First-principles data

Compound, Symmetry, Case, experiment, Theory, Result
Ga3N2, P3m1, -, -, DFT-r2SCAN, formation energy per atom -0.44 eV per atom
Cs2Pb5B4Se12, P1, -, -, r²SCAN+rVV10, net spin moment 0.00 μ_B/atom
NbV2In, Fm-3m, -, -, DFT-r2SCAN, density ρ 7.59 g/cc; atomization energy per atom 4.69 eV per atom
K5SiN3, P-1, -, -, DFT-r2SCAN, volume 35.6 A^3/atom
YGaO2, P-3m1, -, -, DFT-r2SCAN, formation energy per atom -2.57 eV per atom
β-iron sesquioxide(1 1 1) surface, -, -, Fe2O3 (R-3c): mean surface energy 1.35 J/m² (300 K), r²SCAN+U, surface energy per unit area 0.98 J m-2
CaMnHf2Se6, P-31m, -, -, DFT-r2SCAN, net spin moment 0.00 μ_B/atom
Mg2InC, P3m1, -, -, "a learned potential, harmonic, on a structure that the potential relaxed and DFT didn't", "minimum optical mode frequency at Γ from a machine-learning force field (MLFF, imaginary modes negative) -13 1/cm; highest zone-centre mode wavenumber from an ML force field neglecting LO/TO splitting 1561 1/cm; lowest phonon frequency at cell-doubling wavevectors from a machine-learning potential (negative if imaginary) -17 1/cm; imaginary soft-mode frequency from an ML potential (most negative value, 0 if none) -17 1/cm; highest phonon wavenumber calculated with a machine-learning force field 1608 1/cm"
ClF·HF, P21/m, -, -, rev-vdW-DF2, density ρ 2.02 g/cc; formation energy ΔEcp relative to the most competing phases 81 meV per atom
GaAlS3, C2/m, spin-unpolarized, -, r²SCAN+rVV10, density ρ 3.41 g/cc; atomization energy per atom 4.16 eV per atom
BP3O6N2, C2, -, -, r²SCAN+rVV10, formation energy per atom -1.90 eV per atom
Nb6Mn6BeSi3As2, P21/m, -, -, DFT-r2SCAN, incompressibility 169 GPa